Calculated properties

Compound & System & Theory & Remark & Activation barrier from the adsorbed reactant [eV] \\
\hline
reaction Mo((CH3)3CN)2(N(CH3)2)2* → Mo((CH3)3CN)2(CH3NCH2)(N(CH3)2)* + H* on Mo(110) precovered with 4.6 O per nm² & surface cell area 1.75 nm² & RPBE//rev-vdW-DF2 & the reactant is unbound in this method, so this means little & 0.50 \\
the reaction cyclo[C(CH3)(O)CHCHCHCH]* → CH3C(O)CHCHCHCH* on Rh(211) & - & rev-vdW-DF2 & this method missed its lab check & 0.80 \\
reaction Ti(cyclo[CCHCHCHCH])(N(CH3)2)3* → Ti(N(CH3)2)3* + cyclo[CCHCHCHCH]* on Si-terminated C49-TiSi2(021) (axes a < c < b) & - & rev-vdW-DF2 & this method missed its lab check & 0.85 \\
surface reaction SiFCH$_{3}$_ads → CH$_{3}$_ads + SiF_ads over Ru(0001) & - & r2SCAN+rVV10//rev-vdW-DF2 & the same calculation in rev-vdW-DF2 missed its lab check & 0.21 \\